{"compound": "As substituting for Si at the coincidence interface of Si-terminated CoSi2(111) with Si-terminated 3C-SiC(111)", "system": "one solute atom per 1.10 nm², matched at 9:13 surface cells, rotated by 13.9°, SiC strained by 1.5% and 1.5%", "method": "RPBE", "remark": "the same calculation in r2SCAN missed its lab check; an idealized interface, with no sites tried inside the SiC; includes a transfer of charge that parted faces wouldn't have", "Rice-Wang embrittlement energy per solute atom, signed negative for embrittlers and positive for cohesion enhancers, solute ending up on the SiC fracture surface [eV]": -1.14}
{"compound": "GaP", "system": "Sb atom occupying a Ga lattice site, defect conc. 1E20/cm³, charge 0", "method": "r2SCAN + T-matrix and Boltzmann transport", "remark": "this method missed its lab check; its structure depends on the supercell's size", "lattice thermal conductivity at 300 K with defect scattering from the mass difference only [W m-1 K-1]": 56.8, "κL (300 K, defect IFC perturbation only) [W m-1 K-1]": 25.1}
{"compound": "dimerized Si(100)-(2×1) surface saturated with one Cl atom per dimer atom", "system": "aniline adsorbed, surface cell area 1.18 nm², p = 10 Pa", "method": "transition-state theory on rev-vdW-DF2//r2SCAN+rVV10", "remark": "not checked against measurements", "log10 θ_mol,eq (fractional, non-reactive) at 250 °C": -9.5}
{"compound": "one added water molecule (whole or as two hydroxyls) in amorphous InGaZnO4 of low density (4.75 g/cm³)", "system": "charge 0, as two hydroxyls, with O bonded to Zn at 2.00 Å, In at 2.30 Å, In at 2.51 Å, and O bonded to Zn at 2.01 Å, In at 2.19 Å", "method": "DFT-r2SCAN", "remark": "a learned potential made the glass", "highest harmonic vibrational frequency of the defect atoms (host fixed) [cm⁻¹]": 3835, "average net Bader charge on that O [e]": -1.25}